Task: estimate the r2SCAN+rVV10 result for β-Si3N4(10-10) with 4.5 NH2 per nm² and 4.5 NH per nm², after exchanging 4.5 NH2 per nm² for Cl (1.32 nm² cell).
Answer: valence band maximum of the slab's upper half relative to vacuum -6.18 eV and CBM of the slab's upper half vs. vacuum -1.48 eV

Task: estimate the ωB97M(2) with measured sublimation enthalpies and rev-vdW-DF2's formation energy of the solid result for the reaction Ti(N(CH3)2)4(g) + 6 SiH2I2(g) → TiSi2(s) + 4 SiHI3(g) + 4 CH3NCH2(g) + 6 H2(g) (remark: the same calculation in ωB97M-V missed its lab check).
Answer: Δ_rH(298 K) 3.71 eV

Q: What does ωB97X-D3(BJ) give for the activated complex through which MoOF4 and TiCl4 exchange ligands in the gas phase to form MoOClF3 and TiCl3F (singlet path)?
A: The imaginary-mode wavenumber (magnitude) is 94 1/cm and the Hirshfeld charge of the first reactant fragment is 0.09 e.

Task: estimate the r2SCAN ΔSCF on r2SCAN+rVV10 geometries result for an F atom (bonded to C; F-C 1.36 Å; one of 2 alike) of intact adsorbed hexafluorobutadiene on clean GaN(10-10) surface (coverage 1.01 per nm²) (remark: its lab check passed, but had no case like this).
Answer: E_B(F 1s) (adsorbate-free surface E_vac = 0, calibrated to one experimental line) 690.63 eV

Q: What does r2SCAN ΔSCF give for an O atom (neighbours Ga at 1.86 Å (which has 4 O), In at 2.05 Å (5 O), In at 2.16 Å (5 O)) in a-InGaZnO (In:Ga:Zn = 1:4:1) (defect-free, quenched sample 7) (remark: not checked against measurements; a learned potential made the glass)?
A: The O 1s BE shift vs. mean O BE of the defect-free film is 0.03 eV.

Q: What does r2SCAN give for Ta incorporated on the Ga sublattice (TaGa) in gallium arsenide (net spin 0 μB at charge +2 and 1 μB at charge +1) (remark: such energies were too low in their lab check)?
A: The vertical emission energy for radiative electron capture at charge state +2 is 0.81 eV and the vertical optical transition energy for hole ionization at q = +2 is 0.15 eV.

Task: estimate the HSE06 result for a Si dangling bond (backed by three N) with As in place of the Si near the interface of Si3N4 on the polar faces of GaN (1.0 Å into the amorphous Si3N4 from interface 2, the N face, (000-1), of GaN against Si3N4) (remark: one site in one model; one charge is only metastable; includes a wider rearrangement of the stack; this method missed its lab check).
Answer: (0/-2) charge transition level above the VBM of GaN 3.35 eV and (-1/-2) charge transition level above the VBM of GaN 3.33 eV

Task: estimate the rev-vdW-DF2 result for Ir(acac)(CO)2* → Ir(CO)2* + acac* on Ir(211) with 7.7 O per nm² preadsorbed (1.82 nm² cell, acac: acetylacetonate) (remark: this method missed its lab check on clean surfaces' barriers; an adsorbed state may be short-lived; it may split as it lands).
Answer: forward activation barrier from the adsorbed reactant 0.74 eV